Computed values

Within rVV10, Cd2MnI6 (P-31m) is found to have a formation energy per atom of -0.8 eV atom⁻¹.

Mg4HgSeTe4 (I-4) was studied in MACE-MPA-0 (machine-learned potential), where its incompressibility equals 35 GPa.